First-principles data

6-layer MoS2 multilayer stacked AbA BcB CaC AbA CaC BcB from the bottom up, sites labeled bottom to top, uppercase for anions and lowercase for cations by r²SCAN+rVV10 (remark: not checked against measurements) -> layer 6 contribution to the VBM (layers counted from the bottom) 3 %, E_CBM at K w.r.t. the vacuum above the top surface -4.440 eV, layer-projected weight of the conduction band minimum (CBM) on layer 1 from the bottom 100 %, layer-projected weight of the conduction band minimum (CBM) on layer 2 from the bottom 0.00 %, layer-projected weight of the conduction band minimum (CBM) on layer 3 from the bottom 0.00 %, layer-projected weight of the conduction band minimum (CBM) on layer 4 from the bottom 0.00 %